Simulation summary

Formula & Space group & System & Theory & Remark & Result & observed \\
\hline
CO$_{2}$ (0001) & #152 & film 6.1 angstroms in thickness & PBE0@PBE & - & theoretical bandgap 8.11 eV & - \\
MgZnSi$_{2}$N$_{4}$ & #7 & neutral silicon vacancy (site 1 of 2), calculated in a cell of 32 atoms & hybrid DFT (HSE06) & - & theoretical widest band gap in the vicinity of the Fermi level 2.313 eV; theoretical gap between the highest occupied and lowest unoccupied levels 0.983 eV; total magnetization of the cell 4 Bohr magnetons; largest atomic spin magnetic moment 0.561 Bohr magnetons & - \\
Cu$_{2}$FeGeS$_{4}$ & #42 & - & DFT (PBE) & - & theoretical gap between the highest occupied and lowest unoccupied levels 0.168 eV & - \\
C15 ScAl$_{2}$ & - & neutral aluminum vacancy, calculated in a cell of 24 atoms & DFT (r2SCAN) & doubtful & N(E) within ~0.4 eV of E$_{F}$ 0.645 states/eV per atom & - \\
MnP-type PdSi (001) & - & film 12.2 angstroms in thickness & DFT (PBE) & - & work function φ 4.57 eV & - \\
BaSrO$_{2}$ (110) & #123 & film 8.2 angstroms in thickness & optB88-vdW & - & CBM depth below vacuum 1.56 eV & - \\
Cd$_{2}$Zn$_{3}$S$_{4}$Se & #8 & bromine-for-sulfur substitution (site 4 of 4), sublattice concentration 1/12 & PET-OMat-S+D3(BJ) (machine-learned potential) & - & ΔE$_{sub}$ 0.89 eV & - \\
CdSnSb$_{2}$ & #160 & bismuth-for-tin substitution, sublattice concentration 1/7 & DFT (PBEsol) & - & ΔE$_{sub}$ 0.51 eV & - \\
Sb4SSe2Te3 & Cm & sheet, 1 layer & PBE+D3(BJ) & - & nearest-neighbor distance averaged over all atoms 2.869 angstrom; geometric thickness (center to center of the outermost atoms) 7.352 angstrom; cell parameter a 4.097 angstrom; cell parameter along the b axis 7.070 angstrom & - \\
Li$_{4}$PH & #88 & - & PET-MAD-S 1.6 (machine-learned potential) & - & average volume per atom 14.6 Å³/atom & - \\
A15 Ti$_{3}$Pt & - & hafnium-for-titanium substitution, sublattice concentration 1/24 & SCAN & - & N(E) within ~0.4 eV of E$_{F}$ 1.057 states/eV per atom & - \\
InBPSb (11$\bar{2}$0) & #156 & film 7.8 angstroms in thickness & PBE0@PBE & - & theoretical bandgap 1.97 eV & - \\
Ta$_{2}$CS (11$\bar{2}$0) & #166 & film 14.6 angstroms in thickness & DFT (PBE) & doubtful: it includes the strain energy of another functional's geometry & specific surface energy 2.03 J/m² & - \\
SiGe (010) & #25 & slab thickness 13.9 Å, H-passivated & HSE06@PBE & - & theoretical bandgap 1.56 eV & Si0.5Ge0.5 (alloy, amorphous): optical gap 1.45 eV (film, hydrogenated a-Si,Ge:H, about 50 at.% Ge, glow discharge, Tauc plot) \\
O3-type NaCrS$_{2}$ (11$\bar{2}$0) & #166 & film 8.8 angstroms in thickness & HSEsol & - & CBM depth below vacuum 3.88 eV & - \\
Al$_{3}$PAs$_{2}$ (010) & #9 & film 6.0 angstroms in thickness & DFT (PBEsol) & - & ionization potential 5.37 eV & - \\
Hf$_{3}$Zr$_{2}$N$_{5}$ & #71 & neutral hafnium vacancy (site 1 of 2), calculated in a cell of 30 atoms & DFT (PBEsol) & - & N(E) within ~0.4 eV of E$_{F}$ 0.264 states/eV per atom & - \\
CdHgS$_{2}$ (11$\bar{2}$0) & #160 & film 8.4 angstroms in thickness & DFT (PBEsol) & - & CBM depth below vacuum 4.79 eV & - \\
Se & #152 & iodine substitutional, sublattice concentration 1/27 & SevenNet-0+D3(BJ) (machine-learned potential) & - & ΔE$_{sub}$ -0.24 eV & - \\
Mg2ZnCl6 & C2/m & sheet, 1 layer & r2SCAN+D3(BJ) & - & electron effective mass 0.80 m0 & - \\
Ta$_{2}$NbC$_{3}$ & #164 & - & DFT (PBE) & - & N(E) within ~0.4 eV of E$_{F}$ 0.321 states/eV per atom & - \\
NbSi$_{2}$ & #151 & zirconium-for-niobium substitution, sublattice concentration 1/9 & DFT (r2SCAN) & - & N(E) within ~0.4 eV of E$_{F}$ 0.286 states/eV per atom & - \\
L12 Pt$_{3}$Cd & - & neutral carbon interstitial, calculated in a cell of 32 atoms & DFT (r2SCAN) & - & N(E) within ~0.4 eV of E$_{F}$ 0.735 states/eV per atom & - \\
α-quartz SiO2 & P3221 & (0001) surface, 9.1 Å film & PBEsol+D3(BJ) & doubtful: it includes the strain energy of another functional's geometry & specific surface energy 2.43 J/m² & SiO2 (quartz, P3121): mean surface energy 0.78 J/m² (powder) \\
ScSbSeTe$_{2}$ & #160 & - & r2SCAN+rVV10 & - & N(E) within ~0.4 eV of E$_{F}$ 0.034 states/eV per atom & - \\
BiSb$_{3}$SeTe$_{5}$ & #1 & - & PET-OMAD-S+D3(BJ) (machine-learned potential) & - & average volume per atom 29.2 Å³/atom & - \\
VTaC$_{2}$ (10$\bar{1}$0) & #166 & film 4.4 angstroms in thickness & DFT (PBEsol) & - & nearest-neighbor distance averaged over all atoms 2.020 angstrom; slab thickness between the outermost nuclei 4.081 angstrom; smallest interatomic separation 1.933 angstrom & - \\
Sn$_{2}$S$_{3}$Te & #156 & neutral tin vacancy (next to 3 S and 3 Te), 24-atom supercell, referenced to the pure elements & r2SCAN+rVV10 & doubtful: it includes the strain energy of another functional's geometry & formation energy 1.24 eV & - \\
Mg$_{7}$SeTe$_{6}$ & #166 & neutral tellurium vacancy (site 2 of 3), 42-atom supercell, referenced to the pure elements & DFT (PBE) & - & formation energy 2.85 eV & - \\
NbVO$_{5}$ & #9 & chlorine-for-oxygen substitution (site 5 of 5), sublattice concentration 1/20 & DFT (r2SCAN) & doubtful: it includes the strain energy of another functional's geometry & ΔE$_{sub}$ 1.77 eV & - \\
ZrTiO$_{4}$ (001) & #18 & film 11.4 angstroms in thickness & DFT (PBE) & - & ionization potential 4.69 eV & - \\
ZrW$_{3}$Te$_{8}$ & #6 & - & r2SCAN+SOC & doubtful: it includes the strain energy of another functional's geometry & enthalpy of formation -0.22 eV atom⁻¹ & - \\